DFT results

compound & system & functional & remark & result \\
\hline
Ge(100)(2×1) with two H atoms per dimer (one on each Ge) & etch step (*Ge)2GeBr2 + HBr(g) → (*Ge)GeBr3 + *GeH (HBr breaking the Ge-Ge back bond; once the site has reacted with 1 HBr), supercell cross-section 1.28 nm² & HSE06-D3(BJ)//r²SCAN+rVV10 & its k-points omit Γ, so the gap may be too wide & computed electronic gap of the starting thin slab model, counting surface states 1.85 eV; slab valence band maximum (VBM) including surface states, relative to vacuum, before reaction -5.42 eV; E_LUMO − E_vac of the slab before reaction -3.57 eV; computed electronic gap of the thin product slab (surface states included, no gas-phase products present) 1.73 eV; E_HOMO of the reacted slab (E_vac = 0, any gas product removed) -5.65 eV; position of the slab's lowest empty electronic level after the step and loss of any gaseous product (vacuum level set to zero) -3.92 eV \\
silicon (110) passivated with hydrogen except at the sites involved & reaction SnH3* + H* → SnH2* + H2(g) (elimination from an adsorbed fragment; the group's H leaves with the other site's H) at two bonded surface atoms (Si-SnH3 and Si-H), slab area 1.25 nm² per cell & HSE06-D3(BJ)//r²SCAN+rVV10 & its k-points omit Γ, so the gap may be too wide; the path's product lies well above the lowest & computed final-state band gap E_g of the thin slab (with surface states, without any gas-phase product) 1.26 eV; post-reaction HOMO level of the slab relative to E_vac (any gaseous by-product removed) -4.87 eV; slab ε_LUMO referenced to the vacuum level (after the step, any evolved gas removed) -3.61 eV \\
β-phase Si3N4(0001) at coverages of 6.0 NH2 nm⁻² and 6.0 NH nm⁻² & reaction N-H* + SnMe4 → N-SnMe3* + CH4 (first ligand exchange), slab area 1.50 nm² per cell & HSE06-D3(BJ)//r²SCAN+rVV10 & - & computed E_gap (thin slab, incl. surface states, before reaction) 4.14 eV; highest occupied orbital energy E_HOMO of the unreacted slab (vacuum level at zero) -4.87 eV; vacuum-referenced LUMO level of the slab prior to the reaction -0.73 eV; computed thin-slab band gap including surface states at the transition state 3.92 eV; computed final-state band gap E_g of the thin slab (with surface states, without any gas-phase product) 4.04 eV; post-reaction HOMO level of the slab relative to E_vac (any gaseous by-product removed) -4.89 eV \\
hydroxylated α-Al2O3(0001), with 15.3 bridging OH per nm² & reaction O-H* + Sn(iPr)(NMe2)3 → O-Sn(iPr)(NMe2)2* + HNMe2 (first ligand exchange), slab area 1.37 nm² per cell & HSE06-D3(BJ)//r²SCAN+rVV10 & - & computed E_gap (thin slab, incl. surface states, before reaction) 5.60 eV; highest occupied orbital energy E_HOMO of the unreacted slab (vacuum level at zero) -6.36 eV; vacuum-referenced LUMO level of the slab prior to the reaction -0.76 eV; computed final-state band gap E_g of the thin slab (with surface states, without any gas-phase product) 4.83 eV; post-reaction HOMO level of the slab relative to E_vac (any gaseous by-product removed) -5.59 eV; slab ε_LUMO referenced to the vacuum level (after the step, any evolved gas removed) -0.76 eV \\
bare hexagonal La2O3(0001) & etch step *La + *OH + HBr(g) → *La-Br + H2O(g) (HBr turning OH into H2O; once the site has reacted with 1 HBr), 1.20 nm² cell & HSE06-D3(BJ)//r²SCAN+rVV10 & - & computed electronic gap of the starting thin slab model, counting surface states 5.22 eV; slab valence band maximum (VBM) including surface states, relative to vacuum, before reaction -6.82 eV; E_LUMO − E_vac of the slab before reaction -1.60 eV; computed electronic gap of the thin product slab (surface states included, no gas-phase products present) 5.08 eV; E_HOMO of the reacted slab (E_vac = 0, any gas product removed) -7.09 eV; position of the slab's lowest empty electronic level after the step and loss of any gaseous product (vacuum level set to zero) -2.02 eV \\
otherwise clean GaP(110) surface & reaction Ga(C2H5)2* → GaC2H5* + H* + C2H4(g) (β-hydride elimination; the group's β H atom goes to a surface Ga atom that is three or more bonds from its site) at two bonded surface atoms (Ga-H and P-Ga(C2H5)2), slab area 1.25 nm² per cell & HSE06-D3(BJ)//r²SCAN+rVV10 & its k-points omit Γ, so the gap may be too wide & computed E_gap (thin slab, incl. surface states, before reaction) 2.40 eV; highest occupied orbital energy E_HOMO of the unreacted slab (vacuum level at zero) -5.51 eV; vacuum-referenced LUMO level of the slab prior to the reaction -3.11 eV; computed thin-slab band gap including surface states at the transition state 2.43 eV; computed final-state band gap E_g of the thin slab (with surface states, without any gas-phase product) 2.41 eV; post-reaction HOMO level of the slab relative to E_vac (any gaseous by-product removed) -5.56 eV \\
SiO2(101) (α-cristobalite, 4.9 single silanols/nm²) & reaction O-Si(NMe2)3* + H2O → O-Si(NMe2)2(OH)* + HNMe2 (co-reactant's ligand exchange; following O-H* + Si(NMe2)4 → O-Si(NMe2)3* + HNMe2; the grafted Si is bonded to one O of the surface), slab area 1.63 nm² per cell & HSE06-D3(BJ)//r²SCAN+rVV10 & - & computed E_gap (thin slab, incl. surface states, before reaction) 5.31 eV; highest occupied orbital energy E_HOMO of the unreacted slab (vacuum level at zero) -6.05 eV; vacuum-referenced LUMO level of the slab prior to the reaction -0.75 eV; computed final-state band gap E_g of the thin slab (with surface states, without any gas-phase product) 4.53 eV; post-reaction HOMO level of the slab relative to E_vac (any gaseous by-product removed) -5.71 eV; slab ε_LUMO referenced to the vacuum level (after the step, any evolved gas removed) -1.18 eV \\
H-passivated diamond(111), one H on each top C atom & etch step F2(g) → 2 F (near the surface, with no covalent bond to it), with none of the surface's bonds parted, where those two aren't free atoms, but lie 2.0 Å apart as the molecule's anion (the first reaction of F2 near the C-C back bond of (*C)3CH), supercell cross-section 0.88 nm² & HSE06-D3(BJ)//r²SCAN+rVV10 & its k-points omit Γ, so the gap may be too wide & computed electronic gap of the starting thin slab model, counting surface states 3.75 eV; slab valence band maximum (VBM) including surface states, relative to vacuum, before reaction -4.41 eV; E_LUMO − E_vac of the slab before reaction -0.66 eV \\
bare Si0.5Ge0.5(100) with buckled dimers (p(2×2)) & etch step (*Ge)(*GeF)(*Si)SiF → the surface without it + SiF2(g) (SiF2 leaving, with its neighbour's F; once the site has reacted with 1 F2), supercell cross-section 1.22 nm² & HSE06-D3(BJ)//r²SCAN+rVV10 & its k-points omit Γ, so the gap may be too wide; one random arrangement of the alloy & computed electronic gap of the starting thin slab model, counting surface states 1.04 eV; slab valence band maximum (VBM) including surface states, relative to vacuum, before reaction -5.91 eV; E_LUMO − E_vac of the slab before reaction -4.87 eV \\
pristine (010) facet of β-phase Ga2O3 & etch step SOCl2(g) → Cl (on 2 Ga) + SOCl (on 1 Ga and 1 O) (SOCl2 breaking its S-Cl bond), supercell cross-section 1.37 nm² & r²SCAN+rVV10 & the surface is metastable, as it has a lower form & computed electronic gap of the starting thin slab model, counting surface states 1.87 eV; computed band gap of the thin slab at the transition state, including surface states 0.79 eV; computed thin-slab band gap including surface states with the products adsorbed 1.93 eV \\
bare monoclinic ZrO2(001) & etch step *ZrCl + HCl(g) → *ZrCl-Cl + H (on 1 O), where Cl is shared with Zr (HCl splitting its H-Cl bond; once the site has reacted with 1 HCl), 1.07 nm² cell & HSE06-D3(BJ)//r²SCAN+rVV10 & the surface is metastable, as it has a lower form & computed electronic gap of the starting thin slab model, counting surface states 4.99 eV; slab valence band maximum (VBM) including surface states, relative to vacuum, before reaction -8.06 eV; E_LUMO − E_vac of the slab before reaction -3.07 eV; computed thin-slab band gap including surface states with the products adsorbed 4.74 eV \\
bare (110) surface of GaAs & etch step CH2F2(g) → CH2F (on 1 As) + F (on 1 Ga) (CH2F2 breaking its C-F bond), supercell cross-section 1.35 nm² & HSE06-D3(BJ)//r²SCAN+rVV10 & its k-points omit Γ, so the gap may be too wide & computed electronic gap of the starting thin slab model, counting surface states 2.03 eV; slab valence band maximum (VBM) including surface states, relative to vacuum, before reaction -5.70 eV; E_LUMO − E_vac of the slab before reaction -3.67 eV; computed band gap of the thin slab at the transition state, including surface states 2.03 eV; computed thin-slab band gap including surface states with the products adsorbed 2.03 eV \\
amorphous Si2N2O with surface concentrations [NH2] = 1.7 nm⁻², [OH] = 3.4 nm⁻² and [NH] = 3.4 nm⁻² & etch step (*NH)2(*O)Si(OH) + H2O(g) + H2O(g) → (*NH)(*O)Si(OH)2 + *NH2 + H2O(g) (H2O breaking the Si-N back bond, with a second H2O as the proton's relay), at the Si atom initially bonded to two O (1.62, 1.66 Å) and two N (1.70, 1.73 Å), 1.73 Å bond cleaved, 1.18 nm² surface cell & HSE06-D3(BJ)//r²SCAN+rVV10 & its edge-sharing tetrahedra may be unusually reactive; one patch of a glass that a learned potential made; one site of one small amorphous model; the surface is metastable, as it has a lower form & computed electronic gap of the thin product slab (surface states included, no gas-phase products present) 5.28 eV; E_HOMO of the reacted slab (E_vac = 0, any gas product removed) -6.35 eV; position of the slab's lowest empty electronic level after the step and loss of any gaseous product (vacuum level set to zero) -1.07 eV \\
clean InP(001)-(2×4) mixed-dimer reconstruction & reaction Sb2(g) → Sb2* (adsorption of a growth species), slab area 2.77 nm² per cell & HSE06-D3(BJ)//r²SCAN+rVV10 & a bond of the slab itself opens; its k-points omit Γ, so the gap may be too wide & computed HOMO–LUMO gap of the slab, surface states included, before adsorption 1.68 eV; highest occupied level of the slab before adsorption, relative to vacuum -4.76 eV; vacuum-aligned LUMO of the slab without the adsorbate -3.08 eV; computed E_g,slab after molecular adsorption 1.42 eV; slab HOMO level with the molecule adsorbed, relative to the vacuum level -4.68 eV; E_LUMO of the slab after adsorption, referenced to the vacuum level -3.25 eV \\